Computed values

1. extra F atom at the dangling bond of a Si atom bound to three C atoms in the vicinity of the SiO2/4H-SiC(1-100) interface, 4H-SiC side, 0.4 Å from interface no. 2: r²SCAN (remark: one site in one model; the site was built around H, so may be tight; a lower structure may be missing; not checked against measurements) binding energy (positive if bound) relative to interstitial F 5.1 Å into the 4H-SiC (Fermi level at the VBM of 4H-SiC) 4.54 eV, binding energy (positive if bound) relative to interstitial F 5.1 Å into the 4H-SiC (Fermi level at mid-gap of 4H-SiC) 5.68 eV, binding energy (positive if bound) relative to interstitial F 5.1 Å into the 4H-SiC (Fermi level at the CBM of 4H-SiC) 4.89 eV